Calculated properties

RhPt2 in Cmcm, (131)-oriented surface
functional: r2SCAN+rVV10
E_surf: 2.22 J/m²

ordered TiGe0.5Si1.5 in C2, (010)-oriented surface
functional: DFT (r2SCAN)
E_surf: 1.67 J/m²

TaIr7 in P-6m2, (30-31)-oriented surface
functional: DFT (r2SCAN)
E_surf: 2.93 J/m²

TiTaCo in I4mm, (001)-oriented surface
functional: DFT (PBEsol)
E_surf: 2.64 J/m²

BaCeO3 in Imma, (100)-oriented surface
functional: DFT (r2SCAN)
E_surf: 0.91 J/m²

BaAl2C2 in P21/m, (011)-oriented surface
functional: DFT (r2SCAN)
E_surf: 1.00 J/m²

NaLiCdSiTe4 in I-4, (110) surface
functional: r2SCAN+rVV10
E_surf: 0.46 J/m²

half-Heusler MnNiSb in F-43m, (110)-oriented surface
functional: DFT (r2SCAN)
E_surf: 1.31 J/m²

CuCdGaS3 in Cm, (51-2)-oriented surface
functional: DFT (r2SCAN)
E_surf: 0.50 J/m²

half-Heusler ZrRuTe, (110)-oriented surface
functional: DFT (r2SCAN)
E_surf: 1.40 J/m²

K3Ca12Bi4Se3Br9 in Pm-3n, (310)-oriented surface
functional: DFT (r2SCAN)
remark: may be polar
E_surf: 0.42 J/m²

MnGa15As15Te in R3m, (10-11)-oriented surface
functional: DFT (r2SCAN)
E_surf: 0.65 J/m²

Ti2P3 in P63/mmc, (0001)-oriented surface
functional: DFT (r2SCAN)
E_surf: 1.00 J/m²

AlTaO4 in P2/c, (010)-oriented surface
functional: DFT (r2SCAN)
E_surf: 1.18 J/m²

CaMgCd2S4 in Pc, (210)-oriented surface
functional: DFT (r2SCAN)
E_surf: 0.50 J/m²

TiTaAl2 in I4/mmm, (112)-oriented surface
functional: DFT (PBEsol)
E_surf: 2.03 J/m²

Cs2TiTe3 in Cmcm, (111)-oriented surface
functional: r2SCAN+rVV10
E_surf: 0.24 J/m²

Ni(NO3)2 in P3221, (20-21)-oriented surface
functional: r2SCAN+U+rVV10
E_surf: 0.20 J/m²

NiIrGa2 in Fm-3m, (211)-oriented surface, non-spin-polarized
functional: r2SCAN+rVV10
E_surf: 1.60 J/m²

Sc2Hf3Ir3Cu2Sn2Sb3 in R3m, (01-15)-oriented surface
functional: DFT (r2SCAN)
remark: may be polar
E_surf: 1.71 J/m²

ordered Cs0.5K0.5SrMg4Al3SiN8 in P2/m, (102)-oriented surface, differently terminated
functional: DFT (r2SCAN)
remark: may be polar
E_surf: 1.46 J/m²

NbCu2Au15In2 in Pm, (10-2)-oriented surface
functional: DFT (r2SCAN)
E_surf: 0.87 J/m²

Sc4Co7Ge in P-3m1, (01-12) surface
functional: DFT (r2SCAN)
E_surf: 1.80 J/m²

Ba5Sn2O9 in C2/m, (40-1)-oriented surface
functional: DFT (r2SCAN)
E_surf: 0.78 J/m²